In3Al2As4Sb (Imm2)
functional: r²SCAN+D3(BJ)
formation enthalpy: -0.38 eV per atom

InSc$_2$S (#166), Br atom occupying a S lattice site, 1 of 7 replaced
functional: r²SCAN+D3(BJ)
average DOS within approximately ±0.4 eV of the Fermi level: 0.455 states/eV per atom

NbHf$_2$Te$_2$ (#139), sheet, 2L
functional: SCAN+rVV10
remark: doubtful
average DOS within approximately ±0.2 eV of the Fermi level: 0.526 states/eV per atom

ordered ScP$_{0.5}$As$_{0.5}$ (#194), (11-20) facet, 7.5-Å-thick slab
functional: r²SCAN
mean NN distance: 2.588 Å
slab thickness between the outermost nuclei: 5.856 Å
shortest interatomic distance: 2.552 Å

low cristobalite (silica), vanadium atom occupying a Si lattice site, 1 of 8 replaced
functional: HSE
energy of substitution: 1.55 eV

Zr2NbBi (P4/mmm)
functional: GGA-PBEsol
bulk modulus K: 120 GPa

CuBa$_2$LiP$_2$ (#187), (11-20) facet, 8.6-Å-thick slab
functional: HLE16
ionization potential: 3.45 eV

MoBa$_3$O$_6$ (#14), Sr atom occupying a Ba lattice site (6-fold site), 1 of 12 replaced
functional: HSE
calculated largest gap near E$_F$: 3.507 eV
calculated E$_{gap}$ (HOMO-LUMO): 3.507 eV

Ru$_3$Te$_8$ (#148), neutral O in an interstitial position, in the ruthenium-rich limit, using a cell of 33 atoms
functional: SevenNet-0 (machine-learned potential)
energy of formation: -0.26 eV

lithium niobate-type zinc metagermanate, Cu atom occupying a Zn lattice site, 1 of 8 replaced
functional: r²SCAN
cell parameter a: 5.014 Å
unit-cell edge length c: 13.06 Å
avg. dopant–NN distance (3 neighbors): 2.009 Å
volume change per atom: 0.037 %

MgAu14Al (P4/mmm)
functional: rMS-RPBEl
average DOS within approximately ±0.4 eV of the Fermi level: 0.320 states/eV per atom

Ga4P3Bi (P-43m)
functional: HSE
formation enthalpy: -0.29 eV per atom